Calculated properties

Task: estimate the PBE0-D3(BJ)/SMD//B3LYP-D4 with no outer waters result for the aqueous conversion of [AgCl(H2O)2] (distorted T-shaped, singlet) to [AgCl(H2O)] (linear, singlet) (liquid water as the balancing species) (remark: not checked against measurements).
Answer: Gibbs energy change under standard-state conditions at 25 °C -5.6 kJ/mol

Q: What does r2SCAN-D4/SMD//B3LYP-D4 with no outer waters give for the aqueous conversion of [CoCl3(OH)(H2O)2]⁻ (octahedral, singlet) to [CoCl3(OH)]⁻ (tetrahedral, quintet) (liquid water as the balancing species) (remark: not checked against measurements; a closed shell was kept, though an open one is lower)?
A: The Gibbs energy change under standard-state conditions at 25 °C is -53.8 kJ/mol.

Q: What does r2SCAN-D4/SMD//B3LYP-D4 with no outer waters give for the aqueous conversion of [Cr(C2H4NO2)(H2O)4]²⁺ (octahedral, quartet, ligand bound by 1 amine N and 1 carboxyl O) to [Cr(C2H5NO2)(OH)(H2O)4]²⁺ (octahedral, quartet, ligand bound by 1 carboxyl O, protonated at amine N) (balanced by liquid water; ligand, in any protonation state: glycinate) (remark: not checked against measurements)?
A: The Gibbs energy change under standard-state conditions at 25 °C is -2.5 kJ/mol.

Q: What does r2SCAN-D4/SMD//B3LYP-D4 with no outer waters give for the aqueous conversion of [CaCl(OH)(H2O)5] (distorted pentagonal bipyramidal, singlet) to [CaCl(OH)(H2O)3] (trigonal bipyramidal, singlet) (liquid water as the balancing species) (remark: not checked against measurements)?
A: The Gibbs energy change under standard-state conditions at 25 °C is 17.4 kJ/mol.

Task: estimate the PBE0-D3(BJ)/SMD//B3LYP-D4 with no outer waters result for the aqueous conversion of [CoF(H2O)5]²⁺ (octahedral, singlet) to [CoF(H2O)5]²⁺ (octahedral, quintet) (remark: not checked against measurements).
Answer: Gibbs energy change under standard-state conditions at 25 °C -20.4 kJ/mol

Task: estimate the ωB97M-V/SMD//B3LYP-D4 with no outer waters result for the aqueous conversion of [MoO2(C6H5O2)(OH)(H2O)] (distorted octahedral, singlet, ligand bound by 1 phenolic O and 1 phenolic OH, protonated at coordinated phenolic O) to [MoO2(C6H5O2)(OH)] (trigonal bipyramidal, singlet, ligand bound by 1 phenolic O and 1 phenolic OH, protonated at coordinated phenolic O) (balanced by liquid water; ligand, in any protonation state: catecholate) (remark: not checked against measurements).
Answer: Gibbs energy change under standard-state conditions at 25 °C 3.9 kJ/mol

Q: What does r2SCAN-D4/SMD//B3LYP-D4 with no outer waters give for the aqueous conversion of [MoO3(H2SiO4)]²⁻ (tetrahedral, singlet, ligand bound by 1 O, protonated at O ×2) to [MoO3(H3SiO4)(OH)]²⁻ (trigonal bipyramidal, singlet, ligand bound by 1 O, protonated at O ×3) (balanced by liquid water; ligand, in any protonation state: silicate) (remark: not checked against measurements)?
A: The Gibbs energy change under standard-state conditions at 25 °C is 3.4 kJ/mol.

Q: What does ωB97M-V/SMD//B3LYP-D4 with 12 explicit outer waters and a learned potential's vibrations give for the aqueous conversion of [CdCl(OH)(H2O)4] (octahedral, singlet) to [CdCl(OH)(H2O)2] (tetrahedral, singlet) (liquid water as the balancing species) (remark: not checked against measurements; unsure by about 10 kJ/mol)?
A: The Gibbs energy change under standard-state conditions at 25 °C is 16.0 kJ/mol.